DFT results

Calculations on an atomically thin sheet of HfSSe (P3m1) (4-layer-thick film) with HSE06@PBE yield a theoretical lowest direct band-gap energy E_dir of 2.494 eV.
Calculations on a neutral vacancy on the O sublattice (V_O) (next to 2 Pd) in PdBa2O3 (Immm) (supercell of 30 atoms) with r2SCAN yield an average DOS within approximately ±0.4 eV of the Fermi level of 0.209 states/eV per atom.
With PET-MAD-S 1.6 (machine-learned potential), we obtain for Al2GaIn2As5 (Cm) a formation energy per atom of -0.5 eV atom⁻¹.
With PBEsol, we obtain for a monoclinic Ga2S3(0 1 0) slab (d_slab = 13.1 Å) a theoretical bandgap of 1.7 eV. In experiments on bulk Ga2S3 (Cc), the band gap is 3.2 eV.
Calculations on a TiN(1 1 0) slab (d_slab = 7.5 Å) with PBEsol yield a work function φ of 3.1 eV. Experiment gives TiN (Fm-3m) a work function of 3.75 eV.
With PBE+D3(BJ), we obtain for GaIn4Sb4P (Imm2) an average DOS within approximately ±0.4 eV of the Fermi level of 0.064 states/eV per atom.
With PBEsol, we obtain for neutral interstitial Mn (Mn_i) in MnS (R-3m) (supercell of 28 atoms) (remark: doubtful: the result may have an error that comes from the set-up or the analysis) a maximum spin magnetic moment on a single atom of 3.816 μ_B.
Calculations on Ti3Hf2CN4 (R3m) with SCAN yield an average DOS within approximately ±0.4 eV of the Fermi level of 0.343 states/eV per atom.